| Formula | Space group | Method | Remark | Result | experimental value |
|---|---|---|---|---|---|
| Mo1 Nb1 Ni4 Si6 | #6 | PBEsol | doubtful: it relaxed to a cell whose proportions differ from the given one's by over 8% | formation energy -0.4 eV/atom | - |
| FeB-type HfB | - | r2SCAN | - | calculated bandgap 0.0 eV | HfB (phase not stated): band gap = 0 eV (a metal, no gap) |
| AlB2-type VB2 | - | PBEsol | - | electron-phonon resistivity at 300 K 7 μΩ cm | resistivity = 13 μΩ cm |
| Ca2 O1 Po1 | #129 | PET-MAD-S 1.6 (machine-learned potential) | - | elastic stiffness constant C44 18.68 GPa; ν_H 0.296 | - |